DFT results

With r²SCAN+rVV10, we obtain for AgSn3Se4 (#65) a field gradient Vzz (Ag) of -0.50 ×10²¹ V/m² and a field gradient's asymmetry (Ag) of 0.82. Calculations on C6H14Cl2N2O2Zn (#2) with r²SCAN+rVV10 shifted to the HSE06 gap yield a refractive index at 589 nm (at 28° from b) of 1.56, a refractive index at 589 nm (at 13° from a) of 1.66 and a refractive index at 589 nm (at 37° from c) of 1.69. Calculations on Sr2MgIn (#123) with r2SCAN yield a states at the Fermi level of 0.45 per eV per atom. Calculations on C24H36CoN2O8 (#1) with r²SCAN+rVV10 shifted to the HSE06 gap yield an onset of direct absorption at 1 per μm of 6.40 eV, a computed onset above band gap of 1.88 eV, an onset of direct absorption at 10 per μm of 7.73 eV, a direct absorption at 589 nm of 0.00 per μm and an efficiency of an ideal solar cell 0.5 μm thick by direct absorption of 0.0 %. Calculations on HfNiPdAl (#186) with r2SCAN yield a field gradient Vzz (Hf) of -17.4 ×10²¹ V/m², a field gradient's asymmetry (Hf) of 0.00, a quadrupole coupling size (Hf) of 1422 MHz, a highest NQR line (Hf) of 305 MHz, a field gradient Vzz (Ni) of -3.02 ×10²¹ V/m² and a field gradient's asymmetry (Ni) of 0.00. With r2SCAN, we obtain for HfTa2Sb (#63) a bulk modulus of 163 GPa. Calculations on Zr2N2S (#194) with r2SCAN yield a shear modulus of 77.4 GPa, a Young's modulus of 202 GPa, a Poisson ratio of 0.30, a density of 5.52 g/cm³, a hydrostatic bulk modulus of 170 GPa and a universal anisotropy index of 0.12. With r2SCAN, we obtain for ScCr2B4 (#71) a largest spin moment within a sphere of 2.11 μB. Calculations on ZrSeI (#59) with r²SCAN+rVV10 yield a resistivity times mean free path along worst axis of 982 ×10⁻¹⁶ Ω m². With r2SCAN, we obtain for Ba2CmIrO6 (#225) a formation energy with spin-orbit coupling of -2.543 eV/atom and a states at Fermi level with spin-orbit coupling of 0.33 per eV per atom. With r2SCAN, we obtain for LaAg4Sn (#216) a volume of 21.5 Å³/atom. With r2SCAN, we obtain for LaRhIn4 (#63) (remark: metallic, and in good metals electrons carry most of the heat) a bulk over shear modulus of 2.24, a longitudinal sound speed of 3.84 km/s, a transverse sound speed of 2.03 km/s, a mean sound speed of 2.27 km/s, a Debye temperature of 235 K and a minimum lattice thermal conductivity of 0.53 W/(m K). Calculations on TaPdAl2 (#123) with r2SCAN yield a nearest neighbours (Pd–Al) of 2.63 Å and a nearest neighbours (Ta–Al) of 2.87 Å. Calculations on PbZnInBr5 (#15) with r²SCAN+rVV10 yield a band centre from the valence band top (filled shells, In 5s) of -1.97 eV, an electrons per atom (filled shells, In 5p) of 0.8, an electrons per atom (filled shells, Br 4p) of 5.5 and a band centre from the valence band top (filled shells, Br 4p) of -2.02 eV. Calculations on CrNi14Si (P4/mmm) with r2SCAN yield a volume of 10.6 Å³/atom. Calculations on Sc3Pd3Al2 (#193) with r2SCAN yield an interband ε2 (0.5 eV) of 74, an interband ε2 (0.75 eV) of 54, an interband ε2 (1 eV) of 38, an interband ε2 (1.25 eV) of 27, an interband ε2 (1.5 eV) of 24 and an interband ε2 (2 eV) of 16.